First-principles data

1. Ti2Mo5 (Fmmm): DFT (r2SCAN) electronic DOS in a window of about ±0.4 eV centered on the Fermi energy 0.837 states/eV per atom
2. cadmium tin diphosphide (R3m), Sb substituting for Sn (Sb(Sn)), substitution level 1/7: DFT-PBE electronic DOS in a window of about ±0.4 eV centered on the Fermi energy 0.207 states/eV per atom
3. zinc-blende GaN (F-43m), (110) surface, 11.2 Å film: HSE06@PBE conduction band minimum below the vacuum level 4.04 eV [measured: GaN (P63mc): electron affinity = 4.1 eV]
4. GaAlAsSb (P3m1), (11-20) surface, 6.3 Å film: PBE+D3 (remark: doubtful: it includes the strain energy of another functional's geometry) E_surf 0.65 J m-2
5. MoW₂Nb₂ (C2/m), (100) facet, 6.5 Å thin film: DFT (LDA) average distance from each atom to its closest neighbor 2.588 Å, vertical distance between the film's topmost and bottommost nuclei 4.873 Å, smallest interatomic separation 2.558 Å
6. clausthalite (lead monoselenide), (110) facet, 4.3 Å thin film: HSEsol computed smallest direct gap 2.346 eV [measured: bulk PbSe (rocksalt, Fm-3m): smallest direct gap = 0.29 eV (300 K, direct)]
7. Ni₃CoB₂ (Fmm2), (110) facet, 5.4 Å thin film: DFT-PBEsol average distance from each atom to its closest neighbor 2.016 Å, vertical distance between the film's topmost and bottommost nuclei 4.578 Å, smallest interatomic separation 1.992 Å
8. Al₂InP₃ (I-4m2): DFT-PBEsol cell volume per atom 22.0 Å^3/atom
9. PtCoFe (Imm2): MACE-MPA-0 (machine-learned potential) cell volume per atom 13.2 Å^3/atom
10. Ga₂Au (Fm-3m), neutral H interstitial (Hᵢ), 24-atom supercell, Ga-rich conditions: PET-MAD-S 1.6 (machine-learned potential) ΔEf 1.00 eV
11. BiMgYSb (P4/nmm), neutral vacant Y site (Va(Y)), supercell of 32 atoms: revPBE (remark: doubtful) electronic DOS in a window of about ±0.4 eV centered on the Fermi energy 0.384 states/eV per atom
12. TaVN2 (Imm2), (100) surface, 4.3 Å film: r²SCAN+rVV10 electronic DOS in a window of about ±0.2 eV centered on the Fermi energy 0.956 states/eV per atom
13. In₂SeS (R3m), isolated sheet, 3-layer-thick film: DFT (LDA) computed VBM–CBM gap 0.77 eV
14. AlY₂Si₂ (Immm), (100) facet, 4.1 Å thin film: DFT-PBEsol electron work function 3.60 eV
15. W₂Se₃Te (P3m1), P substituting for Te (P(Te)), substitution level 1/4: PBE+D3(BJ) substitutional energy 0.21 eV
16. AgCa (Cmcm), (001) facet, 18.3 Å thin film: DFT-PBEsol E_surf 0.76 J m-2
17. magnesium telluride (Cmc2₁), As substituting for Te (As(Te)), (10-10)-oriented, in-plane biaxial strain of +1.5%, 1 of 16 sites doped: vdW-DF-cx (remark: doubtful: it includes the strain energy of another functional's geometry) substitutional energy 2.05 eV
18. Cd₂SSe (P3m1), Te substituting for Se (Te(Se)) (site 1 of 3), substitution level 1/9: DFT (r2SCAN) substitutional energy 0.57 eV
19. HfWN (P31m), neutral N vacancy (site 1 of 2), 27-atom cell, from the pure elements: SevenNet-0 (machine-learned potential) ΔEf 2.22 eV
20. LiSbSe₂ (P4/nmm), isolated sheet, number of layers: 1: MACE-MPA-0+D3(BJ) (machine-learned potential) ΔEf -0.58 eV/atom
21. α-germanium(II) telluride, neutral antisite Te on the Ge sublattice (Te(Ge)), 32-atom supercell, Te-rich conditions: SevenNet-l3i5 (machine-learned potential) ΔEf 0.39 eV
22. CdAu (R-3m), neutral vacant Cd site (Va(Cd)), supercell of 32 atoms: DFT-PBEsol mean radial shift ⟨Δr⟩ of the defect's first neighbours (negative if inward) -0.063 Å, maximum host-atom displacement Δr_max 0.101 Å
23. germanium disulphide (P3₂21), (0001) facet, 9.2 Å thin film: DFT (LDA) average distance from each atom to its closest neighbor 2.167 Å, vertical distance between the film's topmost and bottommost nuclei 8.349 Å, smallest interatomic separation 2.055 Å
24. bcc wolfram, Cr substitutional (Cr(W)), substitution level 1/32: DFT (r2SCAN) electronic DOS in a window of about ±0.4 eV centered on the Fermi energy 0.425 states/eV per atom
25. Zn₂SeTe (P3m1), (11-20) facet, 8.3 Å thin film: PBE+D3 conduction band minimum below the vacuum level 3.50 eV
26. potassium metatantalate (R-3): BLYP (remark: doubtful) electron band mass 2.95 m_e [measured: KTaO3 (perovskite, Pm-3m): electron mass = 0.8 m_e (density-of-states, Seebeck coefficient)]
27. WZrSi₄ (F222): DFT-PBEsol cell volume per atom 14.7 Å^3/atom
28. Hf₃SiO₈ (Immm): DFT (LDA) (remark: doubtful: it includes the strain energy of another functional's geometry) mixing energy relative to HfO₂ and SiO₂ in the P42/mnm structure 100.3 meV atom⁻¹
29. TaWMo (P3m1), (11-20) surface, 4.5 Å film: DFT-PBEsol (remark: doubtful: it includes the strain energy of another functional's geometry) E_surf 3.13 J m-2
30. Hf2Si2SeS (P4mm), Te substituting for S, 1 in 4: DFT-PBE cell length a 3.505 Å, unit cell dimension c 10.16 Å, average distance from the impurity site to the 4 nearest atoms 2.943 Å, relative change in volume per atom 18.26 %
31. Sn₇Si (I-42m): GFN1-xTB (tight binding) (remark: doubtful: the cell and its end members may not have kept one structure) ΔE_mix vs. I41/amd Sn and I41/amd Si -208.3 meV atom⁻¹
32. WSSe (P3m1), As substituting for Se (As(Se)) (site 2 of 4), substitution level 1/12: SevenNet-0+D3(BJ) (machine-learned potential) substitutional energy 0.88 eV